Calculated properties

reaction Ti(N(CH3)2)2(Cp)* → Ti(N(CH3)2)2* + (Cp)* on Si-terminated C54-TiSi2(111) by rev-vdW-DF2 (remark: the barrier may be too low, as DFT didn't follow the whole path; DFT didn't follow the whole path) => Ti-C distance in the transition state (breaking bond) 2.85 Å, magnitude of the transition state's imaginary frequency (rigid slab) 57 cm-1, net Bader charge on the adsorbate in the transition state -0.27 e, zero-point correction to the forward barrier -0.10 eV